- 21R-SiC: revTPSS conduction-band effective mass 0.49 mₑ [experiment: SiC (alpha, wurtzite, P63mc): electron mass 0.6 m_e (300 K)]
- Mg2CuGaSe4 (space group No. 82), P = 6 GPa: DFT-r2SCAN computed energy band gap 1.9 eV
- HfPdHg2 (space group No. 123): PET-OMat-S (machine-learned potential) VRH shear modulus G 21.68 GPa, Young's modulus E in the Hill approximation 60.82 GPa, elastic constant C11 134.2 GPa, elastic constant C12 126.5 GPa, elastic constant C13 80.80 GPa, elastic constant C33 115.8 GPa
- LaHfNbO6 (space group P312): DFT-HSE06 computed smallest valence-to-conduction band gap at the same k-point 5.508 eV
- NbRuCo4 (space group No. 216): PET-OMat-S (machine-learned potential) average volume per atom 12 Å³/atom
- Pt4Ni3PdAu4In4 (space group I4mm): DFT-r2SCAN ρ_calc 14.99 g cm⁻³, average nearest-neighbor distance 2.700 Å, a-axis lattice constant 6.041 Å, cell length c 14.02 Å, mean bond length between the In site and its 12 nearest neighbours 2.840 Å
- Y2Mn2Ga2Ge (space group No. 12): BEEF-vdW average DOS within approximately ±0.2 eV of the Fermi level 0.702 states/eV per atom
- ScAl3N4 (space group R3m), -2.25% biaxial strain in the (11-20) plane, other dimensions held: DFT-PBEsol computed energy band gap 2.9 eV